(101) face of α-cristobalite (SiO2) bearing 4.9 single silanols (≡Si–OH) per square nanometre, reaction Sn-O-H* + TiCl4 → Sn-O-TiCl3* + HCl (next cycle's ligand exchange; following O-H* + SnCl4 → O-SnCl3* + HCl and then O-SnCl3* + H2O → O-SnCl2(OH)* + HCl and then O-SnCl2(OH)* + H2O → O-SnCl(OH)2* + HCl and then O-SnCl(OH)2* + H2O → O-Sn(OH)3* + HCl; the grafted Sn is bonded to one O and one OH of the surface), calculated in a cell of 1.63 square nanometers / rev-vdW-DF2//r²SCAN+rVV10 (remark: r2SCAN+rVV10 missed its lab check on barriers; a lower path may exist; the starting surface has a lower form) / activation energy from the adsorbed state: 0.58 eV / ΔETS (vs. separated reactants): -0.41 eV / backward activation energy from the adsorbed product complex: 0.18 eV / overall Ea (max. rise from any state to a later state, incl. desorption): 0.83 eV
Si(100)-2×1 with the dangling bond of every dimer atom saturated by one F, etch step F2(g) → 2 F (together on the site's own Sn), with the surface's Si-Sn parted, and Si-F formed, and Sn-F parted (the first reaction of F2 near the Sn-Si dimer bond of (*Si)2(*SiF)SnF; Sn in place of the reacting Si atom), computational cell spanning 1.18 nm² in the surface plane / r²SCAN+rVV10 (remark: this method missed its lab check on barriers; another bond may react more easily; no saddle was found) / E_act (measured from the beginning of the reaction pathway): 0.00 eV
Ge(100)-2×1 with the dangling bond of every dimer atom saturated by one F, etch step F2(g) → F (on a further Ge and a further Ge) + F (on the site's own Ge), with the surface's Ge-Ge parted (the first reaction of F2 near the Ge-Ge back bond of (*Ge)GeF3; once the site has reacted with 2 F2), computational cell spanning 1.28 nm² in the surface plane / r²SCAN+rVV10 (remark: this method missed its lab check on barriers; another bond may react more easily; no saddle was found) / E_act (measured from the beginning of the reaction pathway): 0.00 eV
(0001) surface of β-Si3N4 terminated by NH2 (6.0 nm⁻²) and NH (6.0 nm⁻²), etch step (*N)2(*NH)SiCl + HF(g) + H2O(g) → (*N)2(*NH)SiF + HCl(g) + H2O(g) (HF replacing Cl, with H2O as the proton's relay), computational cell spanning 1.50 nm² in the surface plane / HSE06-D3(BJ)//r²SCAN+rVV10 with a ωB97M-V cluster correction (remark: r2SCAN+rVV10 missed its lab check on barriers; a higher saddle may lie on the way) / activation energy from the adsorbed state: 2.07 eV
(100) surface of Si0.5Ge0.5 in the 2×1 reconstruction with one H at each end of every dimer, etch step (*Ge)(*Si)Ge(OH)2 + H2O(g) + H2O(g) → (*Si)Ge(OH)3 + *GeH + H2O(g) (H2O breaking the Ge-Ge back bond, with a second H2O as the proton's relay; once the site has reacted with 1 H2O), Ge with initial-state bonds to O at 1.79 and 1.80 Å, to Si at 2.40 Å and to Ge at 2.44 Å, 2.44 Å bond cleaving, in a 1.22 nm² cell / HSE06-D3(BJ)//r²SCAN+rVV10 with a ωB97M-V cluster correction (remark: r2SCAN+rVV10 missed its lab check on barriers; one random arrangement of the alloy) / activation energy from the adsorbed state: 2.40 eV / ΔETS vs. isolated reactants: 1.40 eV / backward barrier from the surface-bound products: 1.60 eV